First-principles data

rhombohedral Cs$_{6}$OI$_{4}$ (R$\bar{3}$c) / MACE-MPA-0 (machine-learned potential) / volume per atom: 51.5 A^3/atom